Computed values

r2SCAN+D3(BJ)-ATM gives In$_{9}$Mo$_{2}$Nb (No. 69) a density of states N(E) averaged over approximately E$_{F}$ ± 0.4 eV of 0.260 states/eV per atom, a spin polarization near E$_{F}$ of 30.95 % and a maximum spin magnetic moment on a single atom of 1.028 Bohr magnetons.

DFT (PBEsol) predicts that MoRh (Cmmm) (remark: doubtful: it relaxed to a cell whose proportions differ from the given one's by over 8%) has a density of states N(E) averaged over approximately E$_{F}$ ± 0.4 eV of 0.629 states/eV per atom.